First-principles data

compound	space group	method	remark	result
Ag7Ga3	C2/m	DFT (r2SCAN)	-	ε_2 at 0.5 eV excluding the intraband (Drude) term 112; ε_2 at 0.75 eV excluding the intraband (Drude) term 57; ε_2 at 1 eV excluding the intraband (Drude) term 40; ε_2 at 1.25 eV excluding the intraband (Drude) term 28; ε_2 at 1.5 eV excluding the intraband (Drude) term 22; ε_2 at 2 eV excluding the intraband (Drude) term 12
C14H6BiClN2O4	P-1	r²SCAN+rVV10	-	electron occupation of the 2p subshell per oxygen atom 4.7; occupied O 2p band center relative to the valence band maximum -3.02 eV; electron occupation of the 2p subshell per nitrogen atom 3.5; occupied N 2p band center relative to the valence band maximum -4.54 eV; electron occupation of the 1s subshell per hydrogen atom 0.7; occupied H 1s band center relative to the valence band maximum -5.75 eV
MgHfIn2	P4/mmm	DFT (r2SCAN)	-	average QTAIM charge of Mg 1.50 e; average QTAIM charge of Hf 0.76 e; average QTAIM charge of In -1.13 e
SrY3Se4	Cmmm	r²SCAN+rVV10	-	ε_2 at 3 eV excluding the intraband (Drude) term 0.80; ε_2 at 5 eV excluding the intraband (Drude) term 6.1
C14H11NO3	P21	r²SCAN+rVV10	-	mean Bader atomic volume of carbon 10.9 Å3; mean Bader atomic volume of hydrogen 6.6 Å3; mean Bader atomic volume of oxygen 14.8 Å3; mean Bader atomic volume of nitrogen 6.5 Å3
La-Pd-Al compound LaPd₂Al₅	No. 71	DFT (r2SCAN)	-	optical absorption per unit volume of a small spherical particle in water between 400 and 700 nm 14 μm²/μm³; optical absorption per unit volume of a small spherical particle in water between 700 and 1350 nm 6.0 μm²/μm³
scandium copper telluride Sc₆CuTe₂	No. 189	DFT (r2SCAN)	-	V/N 22 Å^3/atom
AgC₄F₂N₄P	No. 57	DFT (r2SCAN)	-	minimum C–N interatomic distance 1.15 Å; minimum P–F interatomic distance 1.60 Å; minimum Ag–N interatomic distance 2.22 Å
Ac-Rh-Ir compound Ac₄RhIr₂	No. 12	DFT (r2SCAN)	-	ε_2 at 3 eV excluding the intraband (Drude) term 16; ε_2 at 5 eV excluding the intraband (Drude) term 5.8
Pd-Cu-Al compound Pd₂CuAl	No. 139	DFT (r2SCAN)	-	N(E_F) 0.23 per eV per atom
C₂₂H₂₄N₄NiO₈	No. 2	r²SCAN+rVV10	-	second-order elastic constant C45 -5.4 GPa; second-order elastic constant C46 -4.0 GPa; second-order elastic constant C56 0.3 GPa
V-Ni-Ag compound V₂Ni₉Ag	No. 123	DFT (r2SCAN)	-	minimum V–Ni interatomic distance 2.40 Å; distance between nearest nickel atoms 2.46 Å; minimum Ni–Ag interatomic distance 2.52 Å
Ti-V-W compound TiV₈W₃	No. 156	DFT (r2SCAN)	-	N(E_F) 0.53 per eV per atom
tin sesquioxide (Sn₂O₃)	No. 12	r²SCAN with spin–orbit coupling	-	spin splitting ΔE_VB 0.00 meV; spin-splitting parameter α of the valence band 0.00 eV Å; magnitude of the conduction-band spin splitting 0.00 meV; coefficient α of the linear-in-k spin splitting in the conduction band 0.00 eV Å
SrCaGa2N2	P4mm	DFT (r2SCAN)	-	Drude plasma frequency 3.66 eV; rms Fermi velocity ⟨v_F²⟩^(1/2) 7.26 ×10⁵ m/s; ρλ 28.7 ×10⁻¹⁶ Ω m²; ħω_p,min 1.95 eV; max. plasma freq. 4.26 eV; resistivity–mean free path product along the best axis 22.1 ×10⁻¹⁶ Ω m²
C4H14Br2N2	P21/c	r²SCAN+rVV10	-	minimum H–N interatomic distance 1.03 Å; minimum C–H interatomic distance 1.09 Å; minimum H–Br interatomic distance 2.33 Å
NaAgGaF6	P42nm	DFT (r2SCAN)	-	V/N 13 Å^3/atom
strontium cobalt nickel arsenide SrCoNiAs₂	No. 119	DFT (r2SCAN)	-	formation enthalpy -0.7 eV per atom
C₆H₄Cl₃CsN₂O₃	No. 11	hybrid DFT (HSE06)	-	computed energy gap 4.5 eV
barium ruthenium silicide BaRu₄Si₄	No. 86	DFT (r2SCAN)	-	Ba 5d contribution to N(E_F) in states per eV per Ba atom 0.22; Ru 4d contribution to N(E_F) in states per eV per Ru atom 0.80; Si 3p contribution to N(E_F) in states per eV per Si atom 0.13
2H-tantalum diselenide	No. 194	r²SCAN+rVV10	-	largest sphere-integrated spin magnetic moment 0.39 μ_B
RbAt2F	P4/mmm	r²SCAN+rVV10	-	minimum At–F interatomic distance 2.62 Å; minimum Rb–F interatomic distance 3.00 Å
potassium promethium bismuth selenide K₃Pm₂BiSe₆	No. 12	r²SCAN+rVV10	4f levels left out	E above hull 0.0 meV/atom; crystal density 5.03 g/cm³; SOC-corrected formation energy -1.646 eV per atom
FGdO₃Se	No. 2	DFT (r2SCAN)	-	minimum Se–O interatomic distance 1.67 Å; minimum Gd–F interatomic distance 2.23 Å